Computed values

When ordered Ti0.5Zr0.5S2 (P3m1, no. 156) (+1.5% uniaxial strain along [11-20], other dimensions held) is calculated with PET-MAD-S 1.6+D3(BJ) (machine-learned potential), the wavenumber of the lowest-lying optical phonon at the Brillouin zone centre (negative if imaginary) is 22.28 cm-1.
When HfZrO4 (P-4m2) (+0.75% biaxial strain in the (001) plane) is calculated with LDA, the wavenumber of the lowest-lying optical phonon at the Brillouin zone centre (negative if imaginary) is 105.7 cm-1.